First-principles data

crystal, case, method, remark, transition level above valence band of amorphous Si3N4 (0/-1) [eV]
V_O near the SiO2/Si3N4 interface, "depth in a-Si3N4 = 0.2 Å, relative to interface 1", DFT-HSE06, one site in one model; the carrier is trapped on other atoms nearby; this method missed its lab check, 3.44